Simulation summary

Within PBE0-D3(BJ), the gas-phase reaction GaH2Br → GaHBr + H is found to have a Ga-H bond distance to the departing ligand in the reactant complex of 1.541 Å, a total Wiberg-Mayer bond order to the leaving ligand of 0.92, a relaxed bond stiffness (inverse compliance) of the bond being cleaved of 240 N/m, a sum of Bader atomic charges over the leaving ligand in the reactant of -0.35 e and an electronic dissociation energy with fragments kept at their geometries in the reactant of 328 kJ/mol.

Within PBE0-D3(BJ), the gas-phase reaction GaH3 → GaH2 + H is found to have a Ga-H bond distance to the departing ligand in the reactant complex of 1.554 Å, a total Wiberg-Mayer bond order to the leaving ligand of 0.95, a relaxed bond stiffness (inverse compliance) of the bond being cleaved of 228 N/m, a sum of Bader atomic charges over the leaving ligand in the reactant of -0.39 e and an electronic dissociation energy with fragments kept at their geometries in the reactant of 341 kJ/mol.